Compound	Case	Functional	Remark	Thermochemical threshold energy at 0 K [eV]
gas-phase EI fragmentation GeF2Br2 + e⁻ → [GeFBr2]⁺ + F + 2e⁻	-	PBE0-D3(BJ)//ωB97X-D3(BJ)	not checked against measurements	13.46
gas-phase dissociative attachment (e + AlCl2(NH3) → Cl + AlCl(NH3)⁻, anion made up of weakly associated fragments)	-	CCSD(T)//ωB97X-D3(BJ)	not checked against measurements	3.82
the gas-phase dissociative ionization e⁻ + BCl2(OH2) → BCl2 + H2O⁺ + 2 e⁻	-	CCSD(T)//ωB97X-D3(BJ)	not checked against measurements	12.84
PtOBr⁻ formation by electron attachment to gas-phase PtOBr2 with loss of a neutral bromine atom	-	CCSD(T)//ωB97X-D3(BJ)	not checked against measurements; a ground state's spin is unsure	-1.92
the gas-phase dissociative ionization e⁻ + COF2 → CF2 + O⁺ + 2 e⁻	-	B2GP-PLYP-D3(BJ)//ωB97X-D3(BJ)	not checked against measurements	20.42
the gas-phase dissociative ionization e⁻ + ScCl2 → ScCl⁺ + Cl + 2 e⁻	-	CCSD(T)//ωB97X-D3(BJ)	not checked against measurements	11.50
the gas-phase dissociative electron attachment e⁻ + InMe(NMe2)2 → InMe(NMe2)⁻ + NMe2	-	PBE0-D3(BJ)//ωB97X-D3(BJ)	not checked against measurements	0.78
the gas-phase dissociative ionization e⁻ + OtBu → Me2CO⁺ + CH3 + 2 e⁻	parent molecule: tert-butoxyl radical	r²SCAN-D4//ωB97X-D3(BJ)	not checked against measurements	9.37
the gas-phase dissociative ionization e⁻ + GaF(NH2) → GaF⁺ + NH2 + 2 e⁻	-	B2GP-PLYP-D3(BJ)//ωB97X-D3(BJ)	not checked against measurements	11.73
gas-phase dissociative electron attachment e⁻ + HMe-amd → CH3NHCNCH3 + CH3⁻	parent molecule: N,N'-dimethylacetamidine	ωB97M-V//ωB97X-D3(BJ)	not checked against measurements	3.77
gas-phase ion-pair formation e⁻ + TiCl3(OPh) → TiCl2(OPh)⁺ + Cl⁻ + e⁻	-	PBE0-D3(BJ)//ωB97X-D3(BJ)	not checked against measurements; a ground state's spin is unsure	8.42
W(O)H⁻ formation by electron attachment to gas-phase WO2H with loss of a neutral oxygen atom	-	PBE0-D3(BJ)//ωB97X-D3(BJ)	not checked against measurements	5.87